* YNiCoO₄ [P1̄, #2]: r2SCAN+U largest atomic moment 1.63 μB, magnetisation 0.00 T, lead of parallel spins over the best other order -18 meV per magnetic atom